First-principles data

Calculations on Ca5MgZn8O2N8 (space group R-3m, #166) with r2SCAN with the gap of HSE06, with independent particles yield a k_film(193 nm) of 1.29 and a film RI at 193 nm of 2.21.
With r2SCAN+U with the gap of HSE06, with independent particles, we obtain for MgW4O12 (space group P1, #1) a k_film(193 nm) of 1.36 and a film RI at 193 nm of 1.37.
Calculations on Co2AlSi2 (space group P-3m1) with r2SCAN, with independent particles yield a k_film(193 nm) of 2.69, a film RI at 193 nm of 2.62 and a film thickness required to reach an optical density of 3 at 193 nm of 38 nm.
With r2SCAN with the gap of HSE06, with independent particles, we obtain for GdTiNbO6 (space group Pna2_1, #33) a k_film(193 nm) of 1.57 and a film RI at 193 nm of 2.46.
Calculations on Ba2YNbO6 (space group I4/m) with r2SCAN with the gap of HSE06, with independent particles yield a k_film(193 nm) of 1.24 and a film RI at 193 nm of 2.20.
With r2SCAN with the gap of HSE06, with independent particles, we obtain for FeOF (space group Pmn2_1, #31) a k_film(193 nm) of 1.29 and a film RI at 193 nm of 1.83.
Calculations on CoFe2Te3 (space group Pmmn, #59) with r2SCAN with the gap of HSE06, with independent particles yield a k_film(193 nm) of 1.49 and a film RI at 193 nm of 2.29.
Calculations on PbHfO3 (space group I4/m, #87) with r2SCAN with the gap of HSE06, with independent particles yield a k_film(193 nm) of 1.01 and a film RI at 193 nm of 2.59.